Formula  Space group  System  Method  Remark  Formation energy E_f [eV]
W2MoVTe8  P3m1  neutral V-on-W antisite (site 1 of 2), 36-atom cell, from the pure elements  r2SCAN+rVV10  -  -0.6
triclinic Ge3SSn3Te5  P1  neutral tin monovacancy (V_Sn) (next to 6 Te), 24-atom supercell, elemental reference states  LDA  doubtful: it includes the strain energy of another functional's geometry  1.0
tetragonal AsCa2K2P  P4mm  neutral hydrogen at an interstitial site (H_i), 24-atom supercell, elemental reference states  HSE06  doubtful: it includes the strain energy of another functional's geometry  1.4
La2CoCuC  P4/mmm  neutral Co-on-C antisite, 30-atom cell, from the pure elements  LDA  doubtful: it includes the strain energy of another functional's geometry  2.1
rhombohedral S8SnZr4  R-3m  neutral native zirconium interstitial (Zr_i), 26-atom supercell, elemental reference states  MS1  doubtful: it includes the strain energy of another functional's geometry  -0.4
Mg3In  P63/mmc  neutral Mg vacancy, 24-atom cell, In-rich  PBEsol  -  0.5
hexagonal TiSiO4 (titanium orthosilicate)  P6_3mc  neutral oxygen monovacancy (V_O) (site 1 of 2), 36-atom supercell, elemental reference states  SevenNet-l3i5 (machine-learned potential)  -  5.6
hexagonal ordered Sn0.5Ge0.5  P-6m2  neutral tin-on-germanium antisite (Sn_Ge) (site 1 of 3), Ge-rich case, periodic cell with 36 atoms  rSCAN  doubtful: it includes the strain energy of another functional's geometry  0.0
trigonal CCrHfN  P3m1  neutral hafnium-on-chromium antisite (Hf_Cr) (site 1 of 3), 48-atom supercell, elemental reference states  r2SCAN+rVV10  doubtful: it includes the strain energy of another functional's geometry  -2.3
tetragonal CuIn2LiSe4  I-42m  neutral selenium monovacancy (V_Se), 32-atom supercell, elemental reference states  PET-OMat-S+D3(BJ) (machine-learned potential)  -  2.4
tetragonal Pd5SiY  P4/mmm  neutral palladium monovacancy (V_Pd) (11-fold site), 28-atom supercell, elemental reference states  r2SCAN  -  1.9
trigonal Cl6GeKV  P312  neutral native potassium interstitial (K_i), 27-atom supercell, elemental reference states  r2SCAN+D3(BJ)-ATM  -  -2.8
tetragonal N2PtY2  I4/mmm  neutral platinum-on-yttrium antisite (Pt_Y), 25-atom supercell, elemental reference states  PET-MAD-S 1.6 (machine-learned potential)  -  6.8
monoclinic BrClP2Sr4  P2/m  neutral lithium at an interstitial site (Li_i), 32-atom supercell, elemental reference states  PBEsol  -  0.8
Sn3Ge2Si3  P3m1  neutral Si vacancy (site 2 of 3), 32-atom cell, from the pure elements  PET-OMat-S (machine-learned potential)  -  1.2
orthorhombic AlCa4Cu3  Pmm2  neutral calcium monovacancy (V_Ca) (next to 7 Cu), 32-atom supercell, elemental reference states  optB88-vdW  -  1.9
rhombohedral Mg8Pt6Sc  R-3  neutral carbon at an interstitial site (C_i), 30-atom supercell, elemental reference states  r2SCAN  -  2.5
Ti3MnPd4  P4/mmm  neutral Mn-on-Ti antisite (8-fold site), 32-atom cell, from the pure elements  PBEsol  -  1.1
monoclinic HfS4Sn  C2/m  neutral native sulfur interstitial (S_i), 36-atom supercell, elemental reference states  HSE06+D3(BJ)  doubtful: it includes the strain energy of another functional's geometry  0.4
tetragonal Ag2AuGeSe4  I-4  neutral silver-on-germanium antisite (Ag_Ge), 32-atom supercell, elemental reference states  PBEsol  -  1.6
Rb2Mn3Se4  Ibam  neutral Mn interstitial, 36-atom cell, from the pure elements  optB88-vdW  not the ground state; doubtful: it includes the strain energy of another functional's geometry  1.2
monoclinic Sb8Te3  C2/m  neutral nitrogen at an interstitial site (N_i), Sb-rich case, periodic cell with 33 atoms  LDA  doubtful: it includes the strain energy of another functional's geometry  1.8
hexagonal Ag2AsEu2P  P-6m2  neutral silver monovacancy (V_Ag) (next to 3 P), 24-atom supercell, elemental reference states  PBEsol  -  0.1
orthorhombic S4Se3TeZn8  Pmm2  neutral selenium-on-sulfur antisite (Se_S) (site 2 of 2), 32-atom supercell, elemental reference states  PBEsol  -  0.3